[r2SCAN+rVV10] Tl2O in P-3m1: formation energy = -0.68 eV/atom [measured: Tl2O (R-3m): formation enthalpy = -175 kJ/mol (298 K)]